Computed values

1. iridium (100) surface, bare before adsorption, with 0.9 × 10¹⁴ Br atoms/cm² adsorbed, 1.18 nm² cell: r2SCAN+rVV10 (remark: from a provisional projection) ⟨ICOHP⟩ of intact Ir–Ir back bonds, before modification, surface Ir sites taking up 1 added Br -1.62 eV, ⟨ICOHP⟩ of intact Ir–Ir backbonds, after modification, surface Ir with 1 added Br -1.52 eV